Calculated properties

| Formula | Space group | Case | Functional | Result |
|---|---|---|---|---|
| Nb-Mo-Au compound Nb3Mo2Au | P4/mmm | - | r²SCAN | enthalpy of formation -0.09 eV/atom |
| Hf-Ir-Au compound HfIrAu | I4mm | 193Ir Mössbauer spectrum | r²SCAN | isomer shift (IS) at the Ir site relative to Ir metal 0.33 mm/s |
| Lu-Co-Ga compound LuCoGa5 | P4/mmm | - | r²SCAN | magnitude of CQ(Co) 2.07 MHz; highest pure quadrupole resonance frequency of cobalt 0.443 MHz |
| Sr-Pt-Bi compound Sr3Pt8Bi | R3m | - | r²SCAN | average Bader volume of Sr 16.4 Å^3; average Bader volume of Pt 20.7 Å^3; average Bader volume of Bi 22.7 Å^3 |
| Y-Zr-Au compound YZrAu6 | Pmm2 | - | r²SCAN | imaginary part of the interband dielectric function at 0.5 eV 86; imaginary part of the interband dielectric function at 0.75 eV 56; imaginary part of the interband dielectric function at 1 eV 38; imaginary part of the interband dielectric function at 1.25 eV 23; imaginary part of the interband dielectric function at 1.5 eV 16; imaginary part of the interband dielectric function at 2 eV 15 |
| Ti3GeO | Cmcm | - | r²SCAN | Fermi-level density of states 0.46 per eV per atom |
| 1T-MoS2 | P-3m1 | - | r2SCAN+rVV10 | ⟨q_Bader⟩(Mo) 1.40 e; ⟨q_Bader⟩(S) -0.70 e |
| calcium ruthenium nitride Ca2RuN2 | C2/m | - | r²SCAN | average Bader volume of Ca 12.9 Å^3; average Bader volume of Ru 23.4 Å^3; average Bader volume of N 14.9 Å^3 |
| cadmium indium sulfide Cd3In2S6 | R3 | - | HSE | calculated electronic band gap 2.28 eV |
| Mg-Pd-Zn compound Mg8PdZn2 | C2/m | - | r²SCAN | incompressibility 50 GPa |
| thorium plutonium chloride ThPuCl6 | R-3 | - | r2SCAN+rVV10 | magnetic moment 0.75 Bohr magnetons per atom |
| Ba2SrCaAu | P4/mmm | - | r²SCAN | PDOS(EF) of barium 5d orbitals per eV per atom of Ba 0.80; PDOS(EF) of strontium 4d orbitals per eV per atom of Sr 0.56; PDOS(EF) of calcium 3d orbitals per eV per atom of Ca 0.52; PDOS(EF) of gold 5d orbitals per eV per atom of Au 0.026 |